Computed values

| crystal | case | functional | result |
|---|---|---|---|
| Sn in place of one Ti atom 3.1 Å below the Si/Ti-terminated TiSi(210) surface | axes b < c < a | rev-vdW-DF2 | h_Sn above the clean-surface top atomic plane -2.43 Å; off-site relaxation distance of tin 0.73 Å; shortest Sn–Si distance 2.69 Å; shortest Sn–Ti distance 2.72 Å; AIM atomic charge q_Sn -0.01 e; largest atomic displacement in the host lattice 0.85 Å |
| one Sn atom replacing an Ti atom in the topmost plane of the C54-TiSi2(131) surface terminated by both Si and Ti | axis convention a < b < c | rev-vdW-DF2 | h_Sn above the clean-surface top atomic plane 0.36 Å; off-site relaxation distance of tin 0.42 Å; shortest Sn–Si distance 2.81 Å; shortest Sn–Ti distance 3.22 Å; AIM atomic charge q_Sn 0.26 e; largest atomic displacement in the host lattice 0.32 Å |
| one Sn_N substitutional defect at 4.3 Å depth under the TiN(100) surface | - | rev-vdW-DF2 | h_Sn above the clean-surface top atomic plane -4.20 Å; off-site relaxation distance of tin 0.10 Å; shortest Sn–Ti distance 2.37 Å; AIM atomic charge q_Sn -0.62 e; largest atomic displacement in the host lattice 0.43 Å |
| Sn-substituted tetragonal MoSi2(110) (one Mo site, 2.3 Å below the Mo/Si-terminated surface) | - | rev-vdW-DF2 | h_Sn above the clean-surface top atomic plane -1.65 Å; off-site relaxation distance of tin 0.66 Å; shortest Sn–Si distance 2.75 Å; shortest Sn–Mo distance 2.80 Å; AIM atomic charge q_Sn 0.32 e; largest atomic displacement in the host lattice 0.81 Å |
| one tin atom incorporated on the silicon sublattice of NiSi at 3.3 Å below the Ni/Si-terminated (010) face | lattice constants ordered b < a < c | rev-vdW-DF2 | h_Sn above the clean-surface top atomic plane -3.21 Å; off-site relaxation distance of tin 0.14 Å; shortest Sn–Ni distance 2.46 Å; shortest Sn–Si distance 2.82 Å; AIM atomic charge q_Sn 0.55 e; largest atomic displacement in the host lattice 0.30 Å |